DFT results

the gas-phase reaction In(NCO)3 → In(NCO)2 + NCO was studied in PBE0-D3(BJ), where its In-N distance to the leaving ligand in the reactant equals 2.000 Å, its total Wiberg-Mayer bond order to the leaving ligand equals 0.76, its relaxed force constant of the bond that breaks equals 270 N/m, its Bader charge on the leaving ligand in the reactant equals -0.61 e and its electronic dissociation energy to unrelaxed fragments equals 359 kJ/mol.